First-principles data

Crystal & Symmetry & System & Theory & Remark & Result \\
\hline
ScTaRuIr & F-43m & neutral Ru-on-Sc antisite defect, cell size N$_{atoms}$ = 32 & r2SCAN & - & average DOS within approximately ±0.4 eV of the Fermi level 0.638 states/eV per atom \\
Ti$_{6}$In$_{2}$N & P-3m1 & (10-10)-oriented surface, film 20.4 angstroms in thickness & HSE12s & - & theoretical energy gap 0.00 eV \\
HfNb$_{2}$C$_{3}$ & P-3m1 & Zr substituting for Nb, on 1 of 8 sublattice sites & HSE06 & - & average DOS within approximately ±0.4 eV of the Fermi level 0.226 states/eV per atom \\
TaNb$_{2}$W$_{8}$ & C2/m & - & r2SCAN & - & E$_{f}$ -0.07 eV atom⁻¹ \\
CoIn2 & I4/mcm & (101) surface, 6.3 Å film & TASK & - & average DOS within approximately ±0.2 eV of the Fermi level 0.526 states/eV per atom; spin polarization near the Fermi level -21.30 % \\
YSeO3F & P21/c & - & PBEsol & - & E$_{f}$ -2.46 eV atom⁻¹ \\
NiZnAs & P4/nmm & (001)-oriented surface, film 11.0 angstroms in thickness & LDA & - & theoretical energy gap 0.00 eV \\
ordered Cs$_{0.5}$K$_{1.5}$TeCl$_{4}$I$_{2}$ & P-4m2 & - & SevenNet-l3i5 (machine-learned potential) & - & E$_{f}$ -1.15 eV atom⁻¹ \\
Y$_{2}$Hf$_{2}$Ir$_{3}$ & R-3m & (10-11)-oriented surface, film 7.8 angstroms in thickness & PBEsol & - & theoretical energy gap 0.00 eV \\
Au2AgIn & I-4m2 & (100) surface, 10.2 Å film & LDA & doubtful: it includes the strain energy of another functional's geometry & γ$_{surf}$ 1.20 J/m2 \\
MgY$_{8}$S$_{4}$ & I4/m & (101)-oriented surface, film 7.3 angstroms in thickness & SOGGA & doubtful: it includes the strain energy of another functional's geometry & γ$_{surf}$ 1.27 J/m2 \\
Sc$_{5}$Rh$_{6}$Ga & Immm & - & r2SCAN+SOC & doubtful: it includes the strain energy of another functional's geometry & E$_{f}$ -1.06 eV atom⁻¹ \\
Fr2GeP2 & Ibam & neutral Ge interstitial, 30-atom cell, from the pure elements & GAM & doubtful: it includes the strain energy of another functional's geometry & energy of formation 2.33 eV \\
TiRhCuAl & F-43m & Ga substituting for Al, 1 in 8 & r2SCAN & - & cell parameter a 6.046 Å; average distance from the impurity site to the 8 nearest atoms 2.637 Å; ΔV/V (per-atom volumes) -0.024 % \\
Ba$_{2}$Sr$_{6}$Au & Fm-3m & neutral interstitial Ba, 36-atom cell, chemical potentials of the pure elements & PBEsol & - & energy of formation 1.55 eV \\
Ta$_{3}$Mo$_{13}$ & Pm-3m & - & PBEsol & - & bulk modulus K 269 GPa \\